r²SCAN run on O_i in amorphous InGaZnO4 generated with a cooling rate of 3 K/ps, site forming a peroxide in charge state 0, one O bonded to Ga (1.98 Å) and In (2.13 Å), the other to Zn (2.01 Å) and In (2.23 Å) (remark: a learned potential made the glass; not checked against measurements, and a related check on crystals missed; one site in one model) finished: E(0/-2) - E_VBM = 0.71 eV
r²SCAN with HSE06 band edges run on ScAl7N8 in Cm, interstitial As, an ordered alloy (remark: a lower state may be missing; the host's gap may be too narrow) finished: E(+1/0) - E_VBM = 2.37 eV, E_CBM - E(+1/0) = 2.98 eV, E(0/-1) - E_VBM = 3.64 eV, E_CBM - E(0/-1) = 1.70 eV
r²SCAN run on alpha-quartz silicon(IV) oxide in P3_221, Se_O, net spin moment: 1 μB for charge -1, 0 μB for charge -2, metastable defect configuration for charge -1 (remark: one charge is never the lowest (negative U); this method missed its lab check) finished: E(-1/-2) - E_VBM = 4.50 eV, E_CBM - E(-1/-2) = 2.11 eV
r²SCAN with HSE06 band edges + a hydrogenic model with r²SCAN's band mass run on zincblende boron monophosphide in F-43m, S_P (remark: this method missed its lab check) finished: E(+1/0) - E_VBM = 1.91 eV, E_CBM - E(+1/0) = 0.06 eV
DD-RSH-CAM + a hydrogenic model with r²SCAN's band mass run on α-gallium sesquioxide, Mg_i (remark: a lower state may be missing; the host's gap may be too wide; this method missed its lab check) finished: E(+2/+1) - E_VBM = 5.83 eV, E_CBM - E(+2/+1) = 0.07 eV, E(+1/0) - E_VBM = 5.89 eV, E_CBM - E(+1/0) = 0.02 eV
HSE06 run on monoclinic hafnium(IV) oxide in P2_1/c, Ti_i, spin state with total moment 0 μB for defect charge 0 and 1 μB for defect charge -1 (remark: the spin is unsure) finished: E(0/-1) - E_VBM = 5.14 eV, E_CBM - E(0/-1) = 0.58 eV
r²SCAN+rVV10 run on an adatom of P on free-standing monolayer h-BN (remark: such values missed their lab check) finished: E(+1/0) - E_VBM = 0.31 eV, position of the +1/0 defect transition level relative to E_vac = -5.73 eV, E(0/-1) - E_VBM = 3.52 eV, position of the 0/-1 defect transition level relative to E_vac = -2.52 eV
HSE06 (relaxed in HSE06) run on N_O defect in a-In-Ga-Zn-O with a cation ratio of In:Ga:Zn = 5:1:3, on a host O site, original nearest neighbours Zn (1.90 Å), Zn (2.10 Å), In (2.11 Å) and In (2.15 Å) (remark: a learned potential made the glass; not checked against measurements, and a related check on crystals missed; one site in one model) finished: E(+1/-1) - E_VBM = 1.54 eV